Simulation summary

crystal, symmetry, theory, linear pressure coefficient of E_g [meV/GPa], theoretical slope of E_g versus the natural logarithm of volume [eV], theoretical volume deformation potential of the minimum direct band gap [eV], bulk modulus of elasticity [GPa]
C7H11NO3S, Cc, r2SCAN+rVV10, 98.9, -1.52, -1.89, 15.4